Simulation summary

WMoSi₂C₄ [P3m1, No. 156]; PET-OMAD-S (machine-learned potential); Hill-averaged shear modulus GH: 82.44 GPa; VRH Young's modulus: 220.6 GPa; elastic stiffness coefficient c11: 340.0 GPa; elastic stiffness coefficient c12: 144.3 GPa; elastic stiffness coefficient c13: 157.1 GPa; elastic stiffness coefficient c33: 466.6 GPa
Ga₆Al₂TeSe₇ [P3m1, No. 156]; SevenNet-l3i5+D3(BJ) (machine-learned potential); Hill-averaged shear modulus GH: 12.66 GPa; VRH Young's modulus: 32.88 GPa; elastic stiffness coefficient c11: 71.58 GPa; elastic stiffness coefficient c12: 29.58 GPa; elastic stiffness coefficient c13: 10.50 GPa; elastic stiffness coefficient c33: 30.78 GPa